DFT results

bare amorphous HfO2 surface, reaction Ru(dmbd)(CO)3 → RuC9H10O3* (in which its C bonds to the surface's O; Ru(dmbd)(CO)3 = tricarbonyl(2,3-dimethylbutadiene)ruthenium), 1.19 nm² periodic slab model | r²SCAN+rVV10 (remark: one patch of a glass that a learned potential made) | final-state (FS) bond length of the new C–O bond 1.32 Å